DFT results

HSE06 predicts that AgAuO2 in #63 (at the lattice parameters of NaAuO2) has a calculated band-gap energy of 1.54 eV.

PET-OMat-S (machine-learned potential) predicts that ordered Hg0.25Zn0.75Se0.5Te0.5 in #6 has a modulus of rigidity (Hill average) of 19.70 GPa, a polycrystalline Young's modulus (Hill) of 51.54 GPa, a Voigt-Reuss-Hill Poisson ratio ν_VRH of 0.308, a polycrystalline P-wave velocity of 3.456 km/s, a polycrystalline transverse sound velocity of 1.821 km/s and a θ_D from elastic constants of 198.9 K.